{"formula": "ordered Sn0.4375Ge0.375Si0.1875", "sg": "P3m1, No. 156", "case": "point defect Al_Sn (site 5 of 7), substitution level 1/21", "xc": "DFT-LDA", "DOS within ~0.4 eV of EF [states/eV per atom]": 0.133}
{"formula": "ordered Hf0.25Zr1.75S", "sg": "P-3m1, No. 164", "case": "middle impurity pair", "xc": "r²SCAN-L", "DOS within ~0.4 eV of EF [states/eV per atom]": 0.512}